DFT results

SOGGA run on Sc₈Ru₆CoRh (space group Cmmm, no. 65) (remark: doubtful: it includes the strain energy of another functional's geometry) finished: mixing energy relative to Sc₄Ru₃Co and Sc₄Ru₃Rh in the I4/mmm structure = 0.419 meV/atom
r2SCAN+rVV10 run on HfSn₂PtSe₈ (space group Cm, no. 8), two-dimensional (2D) nanosheet, 2 layers finished: conduction band minimum below the vacuum level = 5.05 eV
DFT (r2SCAN) run on PtPd₃Au₂ (space group P4/mmm, no. 123) finished: cell parameter a = 2.813 angstrom, unit-cell edge length c = 11.98 angstrom, D_calc = 15.91 g/cc, mean distance to the closest neighbouring atom = 2.791 angstrom, shortest interatomic distance = 2.768 angstrom
DFT (LDA) run on K₄Re₂OCl₁₀ (space group Fmmm, no. 69), rhenium-site tungsten, 1 in 4 (remark: not the ground state; doubtful: the moment doesn't fit the electron count, so bands are partly filled on this k-mesh) finished: cell spin magnetic moment = 4.527 Bohr magnetons, maximum spin magnetic moment on a single atom = 1.463 Bohr magnetons